Formula & Symmetry & System & Functional & Remark & Result \\
\hline
Cu2Se3Tl & C2/m & temperature: 300, grain: 20 & Boltzmann equation in r²SCAN & - & κ_l,avg (300 K, phonon BTE, r2SCAN) 0.54 W m⁻¹ K⁻¹; r2SCAN BTE phonon thermal conductivity κ_ph in the direction of poorest heat conduction at 300 K 0.29 W m⁻¹ K⁻¹; ratio of maximum to minimum directional lattice thermal conductivity at 300 K from the Boltzmann transport equation with the r2SCAN functional 2.43; mean relative spectral width of the phonon modes at 300 K from Boltzmann transport theory at the r²SCAN level 5.70 %; fractional contribution of intermode tunnelling to κ_ph at T = 300 K from the phonon Boltzmann equation in r2SCAN 22.14 %; average lattice thermal conductivity at 300 K for a grain size of 20 nm (r2SCAN) 0.387 W m⁻¹ K⁻¹ \\
AgInS4Zn2 & I-4 & temperature: 300 & Boltzmann equation in r²SCAN & - & κ_l,avg (300 K, phonon BTE, r2SCAN) 3.83 W m⁻¹ K⁻¹; r2SCAN BTE phonon thermal conductivity κ_ph in the direction of poorest heat conduction at 300 K 3.26 W m⁻¹ K⁻¹; ratio of maximum to minimum directional lattice thermal conductivity at 300 K from the Boltzmann transport equation with the r2SCAN functional 1.26; mean relative spectral width of the phonon modes at 300 K from Boltzmann transport theory at the r²SCAN level 1.52 %; fractional contribution of intermode tunnelling to κ_ph at T = 300 K from the phonon Boltzmann equation in r2SCAN 2.40 % \\
HgGaSbTe & R3m & temperature: 300, grain: 1 & Boltzmann equation in r²SCAN+rVV10 & without scattering by electrons & κ_l,avg (300 K, phonon BTE, r2SCAN) 1.82 W m⁻¹ K⁻¹; r2SCAN BTE phonon thermal conductivity κ_ph in the direction of poorest heat conduction at 300 K 1.20 W m⁻¹ K⁻¹; ratio of maximum to minimum directional lattice thermal conductivity at 300 K from the Boltzmann transport equation with the r2SCAN functional 1.78; direction-averaged κ_L (r2SCAN, phonon BTE, 300 K, grain size 1 nm) 0.271 W m⁻¹ K⁻¹ \\
BiErO3 & Pnma & temperature: 300 & Boltzmann equation in r²SCAN & - & κ_l,avg (300 K, phonon BTE, r2SCAN) 4.84 W m⁻¹ K⁻¹; κ_lat along the lowest-conductivity axis (T = 300 K, r²SCAN) 4.57 W m⁻¹ K⁻¹; lattice thermal conductivity anisotropy κ_max/κ_min at 300 K (r2SCAN) 1.13; mean fractional phonon linewidth ⟨Γ/ω⟩ at T = 300 K from r²SCAN 2.4 %; fractional contribution of intermode tunnelling to κ_ph at T = 300 K from the phonon Boltzmann equation in r2SCAN 7.54 % \\